Computed values

| compound | space group | method | first-step gravimetric O₂ capacity [%] |
|---|---|---|---|
| Li2MgAs2 | R-3m | r2SCAN+rVV10 | 8.5 |